At the r2SCAN level, Rh3Pt in P4/mmm shows a lattice constant a of 2.712 Å, a lattice constant c of 7.700 Å, a mass per unit volume of 14.77 g cm⁻³, a mean nearest-neighbour (NN) spacing of 2.683 Å and a minimum atomic pair distance r_min of 2.673 Å. According to PET-OMat-S (machine-learned potential), a neutral As-on-Al antisite (next to 1 As and 3 P) in Al2PAs in C2 (36-atom cell, from the pure elements) has a formation energy E_f of 2.34 eV.